Sb2Se2Te, sheet, +2.25% biaxial strain in its plane | revPBE+SOC | hole mass (harmonic mean over directions) 0.500 m_e
cristobalite-type boron phosphate (I-4), -0.5% uniaxial deformation along [110] | PBE (remark: doubtful) | hole mass (harmonic mean over directions) 3.845 m_e
monoclinic lithium carbonate, biaxial ε∥ = -0.75%, (100) plane | GLLB-SC (remark: doubtful) | hole mass (harmonic mean over directions) 6.338 m_e
HfZrO4 (Pmmn) | r2SCAN (remark: doubtful) | hole mass (harmonic mean over directions) 1.584 m_e
Cd6Se5Te (Cm), biaxial ε∥ = +0.8%, (100) plane | PBEsol | hole mass (harmonic mean over directions) 0.196 m_e
GeO4Si (C222_1) | RPBE | hole mass (harmonic mean over directions) 2.748 m_e
BiO6Sr2Ta (Pmm2), in the Ba2BiTaO6 lattice | PBEsol (remark: doubtful) | hole mass (harmonic mean over directions) 1.098 m_e
MgZnO2 (Pmc21), -0.8% uniaxial strain along [100] | PBEsol (remark: doubtful) | hole mass (harmonic mean over directions) 1.010 m_e